DFT results

orthorhombic MoVB2(111) (No. 38) was studied in r²SCAN+rVV10, where its surface energy equals 3.38 J/m2. The (10-11) surface of Pr2PdZn16 (R3m) was studied in DFT-r2SCAN, where its surface energy equals 1.21 J/m2. tetragonal InHg2AgTe4(102) (No. 121) was studied in DFT-r2SCAN, where its surface energy equals 0.23 J/m2. α-strontium metatantalate was studied in DFT-HSE06, where its energy of the cheapest swap of two unlike atoms equals 5.55 eV. orthorhombic Rh14Ca5B10(012) (No. 69) was studied in DFT-r2SCAN, where its surface energy equals 1.88 J/m2. The Al_i defect in tetragonal BeHg4Se5 (No. 82) was studied in r²SCAN+rVV10 (remark: with one Hg atom pushed out of its site, may include the filling of a band, with the framework broken), where its binding energy of one added Al atom equals -0.55 eV. Within DFT-r2SCAN, monoclinic PdSi31B16P16 (No. 5) is found to have a formation energy of -0.17 eV/atom. rhombohedral BiLa3O6(0001) (No. 148) was studied in DFT-r2SCAN (remark: may be polar), where its surface energy equals 0.80 J/m2. Within DFT-r2SCAN, tetragonal YNaSi4(110) (No. 119) is found to have a surface energy of 0.76 J/m2. rhombohedral Sb2AsTe(10-14) (No. 166) was studied in r²SCAN+rVV10, where its surface energy equals 0.36 J/m2. Within DFT-r2SCAN, the Ni_i defect in ferroelectric orthorhombic hafnium dioxide is found to have a binding energy of one added Ni atom of -4.10 eV, a volume that one added Ni atom takes up of 7.8 Å³ and a change of the cell's net moment with one Ni atom added of 0.00 μB. rhombohedral calcium arsenide (Ca3As2) (No. 167) was studied in DFT-r2SCAN, where its net magnetic moment equals 0.00 μB/atom.